MgSiO3 post-perovskite (space group Cmcm, orthorhombic), Sb_Mg center, on 1 of 12 sublattice sites | HISS | theoretical widest gap near the Fermi level: 2.877 eV | theoretical gap between filled and empty levels: 2.516 eV | net spin moment of the cell: 1 μB | largest spin moment on one atom: 0.197 μB; vs experiment: undoped MgSiO3 (enstatite, Pbca): band gap 8.8 eV (300 K, normal-incidence specular reflectance)
Au3Ag9Sn4 (space group P3m1) | r2SCAN+SOC | energy of formation: 0.12 eV/atom